We ran DFT (PBEsol) on B1 AlN and found that its energy relative to the zinc blende structure is 77.93 meV/atom.
We ran DFT-LDA on rock-salt GaP (#225) (remark: doubtful: it includes the strain energy of another functional's geometry) and found that its energy relative to the zinc blende structure is 347.8 meV/atom.
We ran DFT (PBE) on cadmium sulfide (CdS) (#152) and found that its energy relative to the zinc blende structure is 114.4 meV/atom.
We ran GFN1-xTB (tight binding) on wurtzite GaN (P63mc) and found that its energy relative to the zinc blende structure is 10.84 meV/atom.
When rock-salt SiC (Fm-3m) is calculated with PET-OMAD-S (machine-learned potential), the energy relative to the zinc blende structure is 659.7 meV/atom.
We ran r²SCAN+D3(BJ) on wurtzite ZnSe (P63mc) and found that its energy relative to the zinc blende structure is 4.34 meV/atom.
When AlSb (Pa-3) is calculated with WC (remark: doubtful: it includes the strain energy of another functional's geometry), the energy relative to the zinc blende structure is 86.63 meV/atom.
We ran DFT (PBE) on HgSe (P63/mmc) (remark: doubtful: it includes the strain energy of another functional's geometry) and found that its energy relative to the zinc blende structure is 223.6 meV/atom.
When rock-salt ZnO is calculated with SevenNet-l3i5 (machine-learned potential), the energy relative to the zinc blende structure is 136.8 meV/atom.